Lu2ThS (lutetium thorium sulfide) in R-3m, no. 166 was studied in PBEsol, where its electron-phonon resistivity at 300 K equals 34 micro-ohm cm. Zr3Ti3NiTe2 (zirconium titanium nickel telluride) in P-62m, no. 189 was studied in PBEsol, where its electron-phonon resistivity at 300 K equals 64 micro-ohm cm. Ti4GaC3 (titanium gallium carbide) in R-3m, no. 166 was studied in PBEsol, where its electron-phonon resistivity at 300 K equals 17 micro-ohm cm. Within r²SCAN, MgCu2 intermetallic in Fd-3m, no. 227 is found to have an electron-phonon resistivity at 300 K of 5 micro-ohm cm. Experimentally, it has a resistivity of 5.24 μΩ cm (298 K, printed as conductivity). YPd5Be2 intermetallic in I4/mmm, no. 139 was studied in r²SCAN, where its electron-phonon resistivity at 300 K equals 15 micro-ohm cm. Within PBEsol, CaRh2P2 (calcium rhodium phosphide) in I4/mmm, no. 139 is found to have an electron-phonon resistivity at 300 K of 54 micro-ohm cm. Li2LaIn intermetallic in Fm-3m, no. 225 was studied in r²SCAN, where its electron-phonon resistivity at 300 K equals 80 micro-ohm cm. CuSe (copper selenide) in F-43m, no. 216 was studied in r²SCAN, where its electron-phonon resistivity at 300 K equals 19 micro-ohm cm. VGa3 intermetallic in I4/mmm, no. 139 was studied in PBEsol, where its electron-phonon resistivity at 300 K equals 29 micro-ohm cm. Lu3ScSb2 in P-4m2 was studied in r²SCAN, where its electron-phonon resistivity at 300 K equals 43 micro-ohm cm. Within PBEsol, Co3SnGe2 in P6/mmm is found to have an electron-phonon resistivity at 300 K of 9 micro-ohm cm. Th2BeAlSi2 (thorium beryllium aluminum silicide) in Imm2, no. 44 was studied in r²SCAN, where its electron-phonon resistivity at 300 K equals 20 micro-ohm cm.